DFT (r2SCAN) run on TiLiAs (P63/mmc) finished: magnetic moment = 0.50 μB/atom
DFT (r2SCAN) run on Ga2SiO5 (Pnma) finished: magnetic moment = 0.00 μB/atom
hybrid DFT (HSE06) run on Al2ZnTe4 (P-421m) finished: magnetic moment = 0.00 μB/atom
r2SCAN+rVV10 run on PtPb8O8 (P-4m2) finished: magnetic moment = 0.00 μB/atom
DFT (r2SCAN) run on Ir5Ni24 (I-43m) finished: magnetic moment = 0.81 μB/atom
vdW-DF-cx run on Sr2K2Te3 (R-3m) finished: magnetic moment = 0.00 μB/atom
r2SCAN+U run on NiMnFeSb2P6O24 (P1) finished: magnetic moment = 0.00 μB/atom
r2SCAN+rVV10 run on Cs2MgTe2 (Ibam) finished: magnetic moment = 0.00 μB/atom
DFT (r2SCAN) run on Ge4Si4B9As8N9 (P3m1) finished: magnetic moment = 0.00 μB/atom
r2SCAN+rVV10 run on Hf3Ba6S13 (P2) finished: magnetic moment = 0.00 μB/atom
DFT-PBEsol run on Ti23Te10 (C2/m) finished: magnetic moment = 0.00 μB/atom
DFT (r2SCAN) run on Co3NiSi4 (R3) finished: magnetic moment = 0.00 μB/atom
r2SCAN+rVV10 run on ZnMgBaSe3 (Cmcm) finished: magnetic moment = 0.00 μB/atom
r2SCAN0 run on Zr5AuBa24O36 (P1) (remark: the magnetic order is undecided) finished: magnetic moment = 0.02 μB/atom
DFT (r2SCAN) run on CuNdGe (P63/mmc) (remark: 4f moments left out) finished: magnetic moment = 0.00 μB/atom
optB86b-vdW run on Al7Ge9Te8 (R3m) finished: magnetic moment = 0.00 μB/atom
DFT (r2SCAN) run on Mo2Ca9O9 (I4/mmm) finished: magnetic moment = 0.00 μB/atom
DFT (r2SCAN) run on UZnSr2O6 (P21/c) finished: magnetic moment = 0.00 μB/atom
r2SCAN+rVV10 run on BeLiCsGeP4 (I-4) finished: magnetic moment = 0.00 μB/atom
DFT-PBEsol run on Sc4Hf4SnC6 (P2/m) finished: magnetic moment = 0.00 μB/atom
HSEsol run on CaCu15ZnGa15Te32 (P1) finished: magnetic moment = 0.00 μB/atom
DFT (r2SCAN) run on Hf4B2AsTe (Pmma) finished: magnetic moment = 0.00 μB/atom
DFT (r2SCAN) run on Al6Mg10B (P-3m1) finished: magnetic moment = 0.00 μB/atom
DFT (r2SCAN) run on Sc6N (P-31m) finished: magnetic moment = 0.00 μB/atom